Calculated properties

Cu substituting for Al at the Σ3 (112)[1-10] symmetric tilt grain boundary in CsCl-type NiAl, 2.49 solute atoms per nm²; r2SCAN; shortest copper-aluminum distance: 2.44 Å; shortest copper-nickel distance: 2.47 Å; normal expansion relative to the clean grain boundary: -0.04 Å
gallium mononitride (GaN), gallium antisite on the nitrogen site, net charge -1, electron spin 1/2, roughly Cs local symmetry; r²SCAN on HSE06 geometries; sum of Ga atomic spin populations: 0.65 electrons; sum of N atomic spin populations: 0.35 electrons
β-Ga2O3 (C2/m) with Ce on 4.17% of the Ga sites (1.6×10²¹ cm⁻³), periodic array of neutral dopants, site beside 6 O, at the undoped r2SCAN lattice, site symmetry m, no spin-orbit coupling; r2SCAN (remark: the same calculation in HSE06 missed its lab check; dopant states pin the Fermi level, so the carrier count is an estimate); Fermi energy EF above the valence-band maximum (VBM): 3.692 eV; increase in the optical absorption threshold energy: 0.733 eV
the gas-phase reaction SiH3(OtBu) → SiH3 + OtBu; a collision-limit estimate on r²SCAN-D4//PBE0-D3(BJ) (remark: not checked against measurements); upper-bound log10 k(p→∞) at 200 °C, with k in s⁻¹: -28.8; upper-bound log10 k(p→∞) at 300 °C, with k in s⁻¹: -20.5; upper-bound log10 k(p→∞) at 400 °C, with k in s⁻¹: -14.7
P-doped 3C-SiC (F-43m) with 3.7% of the Si sites substituted (1.8×10²¹ cm⁻³), without spin-orbit coupling, periodic arrangement of neutral dopant atoms, undoped bulk r2SCAN cell dimensions; LAK on r²SCAN geometries (remark: the same calculation in HSE06 missed its lab check); computed band gap change of the undoped host at the same electron concentration in a jellium background: -0.060 eV; optical mass m_opt with the donors replaced by host atoms and jellium at the same free-electron count: 0.385 mₑ; unscreened plasma frequency of the undoped host with the same number of electrons in a jellium background: 2.53 eV
indium gallium zinc oxide (InGaZnO4) (P2/m), oxygen self-interstitial neighboring a tin atom occupying an indium lattice site, Ga and Zn arranged in rows, defect of C1 symmetry in the +1 charge state; PBEsol at r²SCAN's lattice (remark: the structure may be metastable in r2SCAN); O–O bond length at the defect: 1.435 Å
loss of one Cl atom from adsorbed AlBrCl3 to the Al/Sc-terminated Al3Sc(111) surface, leaving AlBrCl2* and Cl*; harmonic transition-state theory on r²SCAN+rVV10//rev-vdW-DF2 (remark: the same calculation in rev-vdW-DF2 missed its lab check on barriers); log10 k_fwd (s⁻¹) at 200 °C: 9.0; log10 k_fwd (s⁻¹) at 300 °C: 9.6; log10 k_fwd (s⁻¹) at 400 °C: 10.0; log10 of the site-normalized backward rate constant in s⁻¹ at unit coverages, 300 °C: 2.7
Si-substituted wurtzite AlN (cation-site fraction 6.25%) with compensating cation vacancies (cation-site fraction 2.08%), (0001) film, biaxial strain ε = -2%, one Al44Si3N48 quasirandom cell, no domain walls; LDA (remark: the same calculation in r2SCAN+rVV10 missed its lab check); d33,f along the film normal: 3.13 pm/V
atomic I adlayer on Cu(111), lateral cell area: 0.9 nm²; rev-vdW-DF2; Φ(θ = 7.8 nm⁻²): 5.03 eV; average Bader charge per adsorbate at a coverage of 7.8 nm⁻²: -0.23 e
formation of PtH2(CH3)2(CO) from Pt(CH3)2(CO) and H2 by gas-phase oxidative addition; CCSD(T)//ωB97X-D3(BJ) (remark: the same calculation in ωB97M-V missed its lab check on activation energies; strong spin-orbit coupling is left out; its basis overbinds saddles with such heavy atoms, so the barrier is probably too low); TS enthalpy at 298 K vs. separated reactants (triplet path, step 1 of 2): 195.8 kJ mol⁻¹
wurtzite GaN with Zn on 16.7% of the cation sites and Ti on 16.7% of the cation sites, (0001) film at +2% biaxial strain, one quasi-random Ga32Zn8Ti8N48 cell; r²SCAN+rVV10; ECN(Ga): 3.9; mean bond length at Ga sites: 1.961 Å; ECN(Zn): 3.9; mean bond length at Zn sites: 2.044 Å; ECN(Ti): 3.9; mean bond length at Ti sites: 1.938 Å
α-cristobalite SiO2(101) with a single-silanol density of 4.9 nm⁻², band of the Si-H stretch of SiH3 bonded to O (3 modes per cell) at the reacting site after the step O-H* + SiH3(NiPr2) → O-SiH3* + HNiPr2, A_cell = 1.6 nm²; rev-vdW-DF2 (remark: such values missed their lab check in r2SCAN+rVV10; the product may have lower forms); ω_harm (intensity-weighted mean): 2161 cm⁻¹
gas-phase ion-pair formation e⁻ + MoO2(NEtMe) → MoO2⁻ + NEtMe⁺ (rearranged) + e⁻; ωB97M-V//ωB97X-D3(BJ) (remark: not checked against measurements); thermodynamic energy threshold E_thr at 0 K: 6.93 eV
hafnium zirconate (HfZrO4) (P-1), fluorine atom occupying an oxygen lattice site, ordered alloy, Wyckoff 2i, site environment 1 Hf + 2 Zr + 1 O, d_avg = 2.20 Å; r²SCAN with HSE06 band edges (remark: a further charge may be stable; this method missed its lab check); maximum stable charge state, q_max: 1 e; lowest value of q among the stable charge states: 0.00 e
pair of neutral He and Sr atoms in vacuum, energies in the center-of-mass system, collision at zero impact parameter, lowest state found; scalar-relativistic MP2 (remark: not checked against measurements); distance of closest approach at 1 eV: 2.013 Å; distance of closest approach at 3 eV: 1.624 Å; distance of closest approach at 10 eV: 1.271 Å; distance of closest approach at 30 eV: 0.952 Å; distance of closest approach at 100 eV: 0.647 Å; distance of closest approach at 300 eV: 0.4363 Å
a free-standing (101) film of 4 cation layers cut from polar orthorhombic (Pca21) HfO2, polar axis c, with 3 H2O taken up on each face and 1 × (H⁺ taken off on the positive face and H⁺ added on the negative face) per 36 Å² cell; r²SCAN+rVV10 (remark: not checked against measurements); average bond length d_avg of O coordinated to 3 metal atoms at the surface with negative polarization charge: 2.11 Å; mean QTAIM charge of O coordinated by 3 cations at the negative-polarization surface: -1.31 e; average cation–OH bond length for 1-fold coordinated OH on the negative polar surface: 2.20 Å; average QTAIM charge of OH with 1 cation neighbor at the surface with negative polarization charge: -0.70 e; d_avg(OH–cation) for 2-fold coordination at the negative polar surface: 2.19 Å; average Bader charge qB of OH bridging 2 cations on the negatively polarised face: -0.70 e
substitutional O on the Rh site 0.8 Å below the Si-terminated (011) surface of MnP-type RhSi, lattice constants ordered b < a < c, oxygen displaced from the site upon relaxation; r²SCAN+rVV10 on rescaled rev-vdW-DF2 geometries (remark: the same calculation in rev-vdW-DF2 missed its lab check on pure metals); E_sub (O from H2O(g) − H2(g), Rh to Rh(s)): 1.81 eV; solute segregation energy (zero at the corresponding site 3.3 Å deep, negative where this site is more stable): -0.84 eV
In-Zn-O in the amorphous phase (In:Zn at. ratio 1:3), O atom (bonded to 2 In and 2 Zn; 2.60 Å from the defect) at interstitial H (charge -1; as H on metal; nearest metals In at 2.0 Å, In at 2.1 Å, Zn at 2.4 Å, Zn at 2.6 Å and Zn at 2.7 Å); r2SCAN (remark: such values missed their lab check; a learned potential made the glass; usually not the lowest form at this charge); ¹⁷O C_Q: 1.60 MHz; EFG asymmetry parameter η: 0.86
cubic indium sesquioxide, nitrogen atom occupying an oxygen lattice site, most stable geometry for each charge state; DD-r²SCAN (remark: not checked against measurements); transition level (+2/0) above Ev: 1.83 eV; pressure coefficient of the (+2/0) charge transition level with respect to the valence band edge: -12 meV/GPa; pressure derivative of the (+2/0) level depth below the conduction-band minimum: 48 meV/GPa
NH2/NH-terminated amorphous Si3N4 (4.3 NH2/nm², 4.3 NH/nm²), reaction NH2* + FC6H4NH2 → C6H5FN* + NH3, 10 Pa gas pressure, 1.16 nm² cell; transition-state theory on HSE06-D3(BJ)//r²SCAN+rVV10 (remark: r2SCAN+rVV10 missed its lab check on sticking probabilities; its edge-sharing tetrahedra may be unusually reactive; one patch of a glass that a learned potential made; the adsorbed and transition states count from slightly different forms of the surface; the slab has a lower form; with estimated vibrations); Arrhenius activation energy referenced to the adsorbed state at 250 °C: 1.76 eV; lg(k/s⁻¹) for the reaction starting from the adsorbed state, 250 °C: -5.1
the gas-phase dissociation BCl2I → BCl2 + I; r²SCAN-D4//ωB97X-D3(BJ) (remark: not checked against measurements); bond dissociation energy D_0: 3.29 eV
vacancy-compensated Cd-doped Pca2₁ Hf0.5Zr0.5O2, Cd on 6.25% of cation sites and vacancies on 3.12% of O sites, zero pressure, one Hf15Zr15Cd2O62 SQS; r²SCAN+rVV10; mean Born charge of cadmium: 2.46 e; mean Born charge of hafnium: 5.20 e; mean Born charge of zirconium: 5.29 e; mean Born charge of oxygen: -2.62 e
Si(100)-(2×1) with one Cl on each dimer atom and adsorbed C2H4, not dissociated, surface concentration 0.85E14 cm-2; r²SCAN+rVV10 (remark: not checked against measurements; at best metastable, as a reacted form is lower in r2SCAN+rVV10); Ead (negative values indicate attraction to the surface): -0.17 eV
amorphous Al2O3 film surface with an areal OH density of 7.2/nm², reaction O-H* + MoO2Br2 → O-MoO2Br* + HBr at a full inhibitor layer of aniline (bound by aniline + OH* → C6H6N* + H2O; 4.5 per nm²), 10 Pa gas pressure, 1.11 nm² cell; transition-state theory on optB88-vdW//r²SCAN+rVV10 (remark: not checked against measurements; from a constrained structure, not a true saddle; one patch of a glass that a learned potential made; the slab has a lower form; the top may be a constrained point on the way into the layer; with estimated vibrations); lg(k/s⁻¹) for the reaction starting from the adsorbed state, 400 °C: -0.8